DFT results

Compound; Space group; Case; Theory; Remark; Result
F-covered Ge(111); -; "reaction H2(g) + F* → H* + HF(g) (exchange with a surface group; the two bonds swap partners) at a surface Ge atom, 1.25 nm² cell"; RPBE//r²SCAN+rVV10; "not checked against measurements; a state may be no true minimum"; activation energy of the reverse reaction starting from the adsorbed products 1.61 eV
polar o-ZrO₂ co-doped on the cation sublattice with Gd (6.25%) and Ta (6.25%); -; zero pressure, one Zr₂₈Gd₂Ta₂O₆₄ SQS; HSE06; "not checked against measurements; 4f levels left out"; calculated band gap (counting any defect levels) 5.3 eV
InGaZnO₄ (amorphous); -; "O atom (bonded to 2 In, 1 Ga and 1 Zn; 3.39 Å from the defect) (the higher in shift of 2 such) at an O vacancy (charge 0; the missing O was bonded to 1 In, 1 Ga and 2 Zn; nearest metals In at 1.7 Å, Zn at 1.9 Å, Zn at 2.1 Å, Ga at 2.6 Å and In at 3.3 Å)"; r2SCAN; "not checked against measurements; a learned potential made the glass; with the core hole its sign may differ"; "O 1s BE shift (initial state only) vs. mean O BE of the defect-free film 0.20 eV; O 1s binding energy shift without final-state effects, relative to the same atom in the absence of the defect 0.04 eV"
the gas-phase dissociative electron attachment e⁻ + SnMeF2 → SnF2⁻ + CH3; -; -; ωB97M-V//ωB97X-D3(BJ); not checked against measurements; thermochemical threshold at 0 K -0.31 eV
gas-phase ion-pair formation e⁻ + SiH(OEt) → SiH⁻ + OEt⁺ (rearranged) + e⁻; -; -; ωB97M-V//ωB97X-D3(BJ); not checked against measurements; thermochemical threshold at 0 K 9.80 eV
bare molybdenum(110); -; "MoO2Cl2 adsorbed on a full inhibitor layer of isopropanol (bound by iPrOH → C3H7O* + ½ H2; 3.9 per nm²), 1.54 nm² supercell"; r²SCAN+rVV10; not checked against measurements; molecular adsorption energy (negative if bound) -1.15 eV
removal of one neutral chlorine atom from gaseous V(SiH₃)Cl₃⁻ to leave V(SiH₃)Cl₂⁻; -; -; ωB97M-V//ωB97X-D3(BJ); "not checked against measurements; unsure, as CCSD(T) disagrees"; reaction energy for dissociation at 0 K 4.16 eV
4H-SiC; P63mc; Sc on Si's site next to interstitial H, 4H polytype, charge 0, Cs symmetry, local vibrational mode: the highest of 4, mainly a stretch of C-H; r2SCAN; -; "deuterium isotopic shift Δν in the harmonic approximation (D substituted for the defect H) -836.8 cm⁻¹; harmonic H/D frequency ratio with the defect's H replaced by D 1.364; ¹²C→¹³C isotope shift of the harmonic frequency for one C atom 1.08 Å from the defect's H -8.5 cm⁻¹"